rhombohedral lanthanum nickel manganite (R-3)
functional: UppASD
Curie temperature from spin Monte Carlo simulations: 397 K
experiment: La2NiMnO6 (B-site ordered perovskite): Curie temperature 280 K